DFT results

We ran r2SCAN meta-GGA on an O atom (bonded to 2 In and 1 Ga; 2.76 Å from the defect) at an O vacancy holding one H (charge -1; as H on metal; the missing O was bonded to 2 In and 1 Ga; nearest metals Ga at 1.7 Å, In at 1.9 Å, Ga at 3.3 Å, Zn at 3.6 Å and In at 3.7 Å) in a-InGaZnO4 at a low density of 4.75 g/cm³ (remark: such values missed their lab check; a learned potential made the glass; it may ionize in a larger cell; metals trap two of the electrons, and in HSE06 such forms are almost never as stable as charge +1) and found that its C_Q (e²qQ/h) of ¹⁷O is 5.33 MHz and its EFG asymmetry parameter η is 0.36.
We ran rev-vdW-DF2//r2SCAN+rVV10 on the reaction O-H* + HfCl4 → O-HfCl3* + HCl at a full inhibitor layer of trimethoxy(propyl)silane (bound by Si(nPr)(OMe)3 + H* → SiC5H13O2* + CH4O; 2.8 per nm²) on a-SiO2 with a surface OH coverage of 4.1 per nm² (1.45 nm² supercell) (remark: not checked against measurements; one patch of a glass that a learned potential made; the slab has a lower form) and found that its reaction energy from the separated reactants to the adsorbed products is 0.22 eV.
We ran r2SCAN+rVV10 on rev-vdW-DF2 geometries on an ordered monolayer of the thiol C11H25NS (R-SH → RS* + H*, R = 11-aminoundecyl, H* on a surface anion) on clean (-111) surface of monoclinic HfO2 (coverage 2.29 molecules nm⁻², 1 per surface cell) (remark: this kind of calculation missed its lab check; such changes were mostly too negative) and found that its surface-dipole contribution to the work function change on coating (vacuum-level step, no band bending) is -1.49 eV.